First-principles data

ordered Sn0.25Ge0.5Si0.25O2 (space group Pmmm, No. 47); PBEsol+D3(BJ) (remark: doubtful: it includes the strain energy of another functional's geometry); ΔE relative to the Imm2 configuration: 11.35 meV atom⁻¹
SnSi2Ge3 (space group Cc, No. 9); B3LYP (remark: doubtful: it includes the strain energy of another functional's geometry); ΔE relative to the Imm2 configuration: -2.752 meV atom⁻¹
CdZn2Se3 (space group Cm, No. 8), Cm ordering; Stillinger-Weber (force field); ΔE relative to the Imm2 configuration: 2.781 meV atom⁻¹
AlZrTaC3 (space group C2/c, No. 15); PBEsol (remark: doubtful: it includes the strain energy of another functional's geometry); ΔE relative to the Imm2 configuration: 7.283 meV atom⁻¹
Al2GaP3 (space group Cm, No. 8); revPBE (remark: doubtful: it includes the strain energy of another functional's geometry); ΔE relative to the Imm2 configuration: -0.307 meV atom⁻¹
GaAl2Sb3 (space group Cc, No. 9); LDA (remark: doubtful: it includes the strain energy of another functional's geometry); ΔE relative to the Imm2 configuration: -0.050 meV atom⁻¹
LaLuAl2O6 (space group Pmma, No. 51), Pmma-ordered, unlike-pair fraction 67%; PBE; ΔE relative to the Imm2 configuration: 13.39 meV atom⁻¹
SnGeSi4 (space group C222_1, No. 20); LDA (remark: doubtful: it includes the strain energy of another functional's geometry); ΔE relative to the Imm2 configuration: -8.400 meV atom⁻¹